Computed values

When the (110) surface plane of Pd4Te (P-42_1c) (11.4 Å slab) is calculated with PET-OMat-S (machine-learned potential), the surface energy is 0.7 J/m².